With vdW-DF3-opt1, we obtain for a (100) film of barium titanium selenide (Ba₂TiSe₄) (around 7 Å in thickness, indices relative to the ordered structure's axes) (remark: doubtful: the smearing may have much effect on the result) an ionisation energy of 4.3 eV.
With EV93, we obtain for the (11-20) surface of HgSbP in P3m1, no. 156 (5.8 Å thick film) an ionisation energy of 4.1 eV.
With r2SCAN meta-GGA, we obtain for the (11-20) surface of Ga₂Al₂NP₃ in P3m1, no. 156 (7.3 Å thick film) an ionisation energy of 5.7 eV.
With HSEsol, we obtain for a sheet of HfZrVS6 in Cm (2 layers) (remark: doubtful) an ionisation energy of 6.7 eV.